Computed values

formula; space group; case; theory; remark; result
W3Mo2; Fmmm; -; DFT (PBE); -; volume per atom 16 A^3/atom
ZrGeO4; I-4m2; -; PBE0; -; calculated Eg 5.5 eV
BaHBr; P4/nmm; on the lattice of BaFBr; DFT (PBE); -; "lowest ω_opt(Γ) (< 0 if imaginary) 66.51 cm-1; mean electronic dielectric constant ε∞ 3.869; long-wavelength index of refraction (isotropic average) 1.967; optical anisotropy Δn (ne − no) -0.015"
sodium silver telluride Na₅AgTe₃; P6̄2m; -; DFT (PBEsol); -; volume per atom 32 A^3/atom
K2CuSb; Cmcm; -1% biaxial strain in the (001) plane; PET-OMAD-S (machine-learned potential); -; "strain energy Es 0.699 meV per atom; average of the two in-plane principal stresses (tension taken as positive) -0.354 GPa"
indium scandium oxide In₃ScO₆; R3; cell parameters taken from Y₃ScO₆; DFT (PBEsol); -; "mean distance to the closest neighbouring atom 2.168 Å; mean In-site bond distance (CN = 6) 2.255 Å"
CuAsTe₂; R3̄m; -; SevenNet-0 (machine-learned potential); -; "c44 30.83 GPa; ν (Hill average) 0.351; speed of sound (longitudinal, polycrystalline) 3.703 km/s; polycrystalline transverse sound velocity 1.776 km/s; θD from the mean sound velocity 207.7 K"
intermetallic TiAl; P6̄m2; (0001)-plane biaxial strain: +1%; LAK; -; volume per atom 17 A^3/atom
SnGe2O6; C2/c; -0.5% biaxial strain in the (001) plane; rigid-ion Morse (force field); -; "strain energy Es 0.430 meV per atom; average of the two in-plane principal stresses (tension taken as positive) -0.997 GPa"
MnP₂F₁₂; I4̄2d; -; PBE+U; -; maximum local spin moment 4.710 μ_B
SnCs₄TeS₃; Imm2; ordered, space group Cm, 33% unlike pairs; MACE-MPA-0 (machine-learned potential); doubtful: it relaxed to a cell whose proportions differ from the given one's by over 8%; volume per atom 46 A^3/atom
ScInN2; Pmm2; +0.75% biaxial strain in the (001) plane; MACE-MPA-0 (machine-learned potential); -; volume per atom 12 A^3/atom
Mn₂SiO₄; Fd3̄m; -; PET-OMat-S (machine-learned potential); not the ground state; lowest ω_opt(Γ) (< 0 if imaginary) 103.5 cm-1
indium gallium oxide InGa₃O₆; Cm; uniaxial [010] strain of +2.25%; DFT (PBE); -; "longest center-to-vertex distance in the O coordination polyhedron 2.240 Å; average Poisson strain -0.664 %"
Li2BrCl; Imma; -; DFT (r2SCAN); -; "ρ_calc 2.912 g/cc; mean distance to the closest neighbouring atom 2.616 Å; lattice constant a 7.467 Å; b 10.57 Å; lattice parameter c 7.468 Å"
strontium ruthenium tin oxide Sr₂RuSnO₆; P4/mmm; under 8 GPa; DFT (PBE); not the ground state; "lattice constant a 3.954 Å; lattice parameter c 8.061 Å; ρ_calc 6.468 g/cc; mean distance to the closest neighbouring atom 2.139 Å; smallest first-neighbour distance of oxygen 1.977 Å; longest center-to-vertex distance in the O coordination polyhedron 2.046 Å"
ZnSiN₂; P3m1; -; DFT (PBE); -; "hole effective mass (harmonic mean over directions) 0.585 mₑ; E − E(Pna21) 329.2 meV per atom"
intermetallic Ti₅Nb; Pmm2; -; PET-OMAD-S (machine-learned potential); -; lowest ω_opt(Γ) (< 0 if imaginary) -91.19 cm-1
Zn₆S₂Se₃Te; P3m1; -; MACE-MPA-0 (machine-learned potential); -; formation energy per atom -0.7 eV per atom
V₂O₂Se; I4₁md; under 3 GPa; rSCAN; -; calculated Eg 0.0 eV
SnSi₂Ge₃; Cc; -; GFN1-xTB (tight binding); -; volume per atom 24 A^3/atom
TiNaNBr; R3m; ε_biax = +3% in the (0001) plane, all other strains zero; AM05; -; "mean Fermi velocity ⟨vF⟩ 1.384 10⁵ m/s; maximum local spin moment 0.885 μ_B; strain energy Es 19.13 meV per atom; average of the two in-plane principal stresses (tension taken as positive) 6.041 GPa"
gallium aluminum nitride Ga₂AlN₃; Cm; (100)-plane biaxial strain: -3%; DFT (PBE); -; "longest center-to-vertex distance in the N coordination polyhedron 1.969 Å; out-of-plane strain ε⊥ for the (100) orientation 2.233 %"
titanium tungsten nitride TiWN; P3m1; cell parameters taken from TiWC; DFT (PBEsol); -; "near-Fermi-level density of states (DOS, window half-width ≈ 0.2 eV) 0.438 states/eV per atom; mean Fermi velocity ⟨vF⟩ 5.262 10⁵ m/s; unscreened plasma energy averaged over polarisation directions 5.422 eV; unscreened plasma energy in the basal plane 5.269 eV; Drude plasma frequency for light polarized along c 5.715 eV; bulk resistivity × MFP, directional mean 9.781 10⁻¹⁶ Ω m²"